Formula	Space group	Case	Functional	Remark	Result
MgZnSe2	I-42d	(110) surface, 6.2 Å film	HSE	-	surface energy σ 0.45 J m⁻²
MgPbF6	R-3	Bi substituting for Pb, 1 in 4	r²SCAN+rVV10	-	energy of substitution -0.04 eV
B20 RuGe	-	Sn on the Ge site, 25% Sn	r²SCAN	-	cell parameter a 4.940 Å; average distance from the impurity site to the 13 nearest atoms 2.862 Å; change in average atomic volume 5.328 %
Heusler AlNi2V	-	(110) slab, 6.1 Å film	MACE-MPA-0 (machine-learned potential)	-	surface energy σ 1.75 J m⁻²
BiIrSe	P213, no. 198	(001) slab, 12.6 Å film	HSE	-	calculated E_gap 0.71 eV
Sr2NH	R-3m	(11-20) surface, 13.2 Å film	GGA-PBEsol	-	surface energy σ 0.95 J m⁻²
YSc2Al	P4/mmm	Hf substituting for Y, 1 in 8	GGA-PBEsol	-	energy of substitution 0.04 eV
FeNi5	P4/mmm	(110) surface, 10.4 Å film	r²SCAN	-	magnetization M 1.08 Bohr magnetons per atom
AlNb4C3 MAX phase	-	Li on the Al site, 12.5% Li	HSE	-	DOS within ~0.4 eV of E_F 0.206 states/eV per atom
Al6CoRh2Ru3	Immm, no. 71	neutral Co antisite on the Ru site (site 2 of 2), 24-atom cell	HISS	-	DOS within ~0.4 eV of E_F 0.183 states/eV per atom
TiCr2	Fd-3m	Hf substituting for Cr, 1 in 16	HSE	-	DOS within ~0.4 eV of E_F 0.490 states/eV per atom
NaPdTl2F6	I4/mmm	neutral F interstitial, 30-atom cell, from the pure elements	SevenNet-0 (machine-learned potential)	doubtful	defect formation enthalpy ΔH_f -1.29 eV